Simulation summary

amorphous SiO<sub>2</sub> with 4.1×10¹⁴ OH/cm², reaction O-H* + MoO2Cl2 → O-MoO2Cl* + HCl at a full inhibitor layer of acetylacetone (enol) (bound by Hacac → C5H7O2* + H*; 0.7 per nm²), supercell area 1.45 nm², p<sub>gas</sub> = 10 Pa by transition-state theory on optB88-vdW//r2SCAN+rVV10 (remark: not checked against measurements; one patch of a glass that a learned potential made; the slab has a lower form; with estimated vibrations) -> Arrhenius activation energy of the reaction from the adsorbed state (400 °C) 0.73 eV, log10 of the rate constant of the reaction from the adsorbed state in s⁻¹ (400 °C) 6.9, log10 of the reverse rate constant in s⁻¹ (400 °C) 9.0, Arrhenius activation energy of desorption of the gaseous product (400 °C) 0.42 eV, log10 of the rate constant of desorption of the gaseous product in s⁻¹ (400 °C) 11.9, log10 of the reaction probability per collision (400 °C) -2.8
amorphous HfO2 with 6.7 OH per nm², reaction EtI → I* + C2H5* (EtI = iodoethane), 1.19 nm² cell, gas at 10 Pa by transition-state theory on optB88-vdW//r2SCAN+rVV10 (remark: r2SCAN+rVV10 missed its lab check on sticking probabilities; one patch of a glass that a learned potential made; with estimated vibrations) -> Arrhenius activation energy of the reaction from the adsorbed state (250 °C) 1.11 eV, log10 of the rate constant of the reaction from the adsorbed state in s⁻¹ (250 °C) 2.2, log10 of the reverse rate constant in s⁻¹ (250 °C) -1.4, log10 of the forward rate per site in s⁻¹, ignoring the reverse reaction (250 °C) -2.2
bare TiN(100) slab, reaction [C4H9S]* + WF6 → F* + [C4H9S]WF5 at a full inhibitor layer of butanethiol (bound by BuSH → C4H9S* + ½ H2; 5.6 per nm²), less one molecule per cell,, supercell area 1.78 nm², p<sub>gas</sub> = 10 Pa by transition-state theory on r2SCAN+rVV10 (remark: not checked against measurements; an unconfirmed saddle; the reference layer relaxed to a lower form; with estimated vibrations) -> Arrhenius activation energy of the reaction from the adsorbed state (400 °C) 0.19 eV, log10 of the prefactor of the reaction from the adsorbed state in s⁻¹ (400 °C) 10.9, log10 of the rate constant of the reaction from the adsorbed state in s⁻¹ (400 °C) 9.5, log10 of the reaction probability per collision (400 °C) -2.5
amorphous Al<sub>2</sub>O<sub>3</sub> with 7.2×10¹⁴ OH/cm², reaction O-H* + MoO2Cl2 → O-MoO2Cl* + HCl at a full inhibitor layer of butyl(dimethylamino)dimethylsilane (bound by SiMe2(nBu)(NMe2) + H* → SiC6H15* + C2H7N; 2.7 per nm²), supercell area 1.11 nm², p<sub>gas</sub> = 10 Pa by transition-state theory on rev-vdW-DF2//r2SCAN+rVV10 (remark: not checked against measurements; one patch of a glass that a learned potential made; the slab has a lower form; with estimated vibrations) -> Arrhenius activation energy of the reaction from the adsorbed state (400 °C) 1.76 eV, log10 of the rate constant of the reaction from the adsorbed state in s⁻¹ (400 °C) -1.7, log10 of the reverse rate constant in s⁻¹ (400 °C) 11.1, log10 of the reaction probability per collision (400 °C) -16.5
clean W(110), reaction HfCp(NMe2)3 → C11H22HfN3* + H* (by C-H scission; HfCp(NMe2)3 = (cyclopentadienyl)tris(dimethylamido)hafnium) at a full inhibitor layer of isopropanol (bound by iPrOH → C3H7O* + ½ H2; 4.0 per nm²), less one molecule per cell,, supercell area 1.48 nm², p<sub>gas</sub> = 10 Pa by transition-state theory on rev-vdW-DF2//r2SCAN+rVV10 (remark: not checked against measurements; an unconfirmed saddle; with estimated vibrations) -> Arrhenius activation energy of the reaction from the adsorbed state (250 °C) 0.93 eV, log10 of the rate constant of the reaction from the adsorbed state in s⁻¹ (250 °C) -0.8, log10 of the reaction probability per collision (250 °C) -14.9
clean Ru(0001), reaction HfCp(NMe2)3 → C11H22HfN3* + H* (by C-H scission; HfCp(NMe2)3 = (cyclopentadienyl)tris(dimethylamido)hafnium) at a full inhibitor layer of aniline (bound by aniline → C6H6N* + ½ H2; 1.9 per nm²), less one molecule per cell,, supercell area 1.57 nm², p<sub>gas</sub> = 10 Pa by transition-state theory on optB88-vdW//r2SCAN+rVV10 (remark: not checked against measurements; with estimated vibrations) -> Arrhenius activation energy of the reaction from the adsorbed state (250 °C) 0.54 eV, log10 of the rate constant of the reaction from the adsorbed state in s⁻¹ (250 °C) 7.9, log10 of the reverse rate constant in s⁻¹ (250 °C) 3.5, log10 of the reaction probability per collision (250 °C) 0.0
a-Si<sub>3</sub>N<sub>4</sub> surface bearing 4.3 NH<sub>2</sub> groups and 4.3 NH groups per nm², reaction N-H* + MoO2Cl2 → N-MoO2Cl* + HCl at a full inhibitor layer of phenol (bound by phenol → C6H5O* + H*; 1.7 per nm²), supercell area 1.16 nm², p<sub>gas</sub> = 10 Pa by transition-state theory on optB88-vdW//r2SCAN+rVV10 (remark: not checked against measurements; its edge-sharing tetrahedra may be unusually reactive; one patch of a glass that a learned potential made; the slab has a lower form; with estimated vibrations) -> Arrhenius activation energy of the reaction from the adsorbed state (400 °C) 1.25 eV, log10 of the rate constant of the reaction from the adsorbed state in s⁻¹ (400 °C) 3.9, log10 of the reverse rate constant in s⁻¹ (400 °C) 10.2, Arrhenius activation energy of desorption of the gaseous product (400 °C) 0.50 eV, log10 of the rate constant of desorption of the gaseous product in s⁻¹ (400 °C) 11.5, log10 of the reaction probability per collision (400 °C) -3.0
clean Cu(111), reaction Ru(EtCp)2 → C14H17Ru* + H* (by C-H scission; Ru(EtCp)2 = bis(ethylcyclopentadienyl)ruthenium) at a full inhibitor layer of HCOOH (bound by HCOOH → CHO2* + ½ H2; 6.7 per nm²), supercell area 1.48 nm², p<sub>gas</sub> = 10 Pa by transition-state theory on r2SCAN+rVV10 (remark: not checked against measurements; an unconfirmed saddle; the inhibitors move aside, over an unknown barrier; with estimated vibrations) -> Arrhenius activation energy of the reaction from the adsorbed state (250 °C) 2.43 eV, log10 of the prefactor of the reaction from the adsorbed state in s⁻¹ (250 °C) 13.9, log10 of the rate constant of the reaction from the adsorbed state in s⁻¹ (250 °C) -9.6, log10 of the reverse rate constant in s⁻¹ (250 °C) 3.6, log10 of the reaction probability per collision (250 °C) -19.4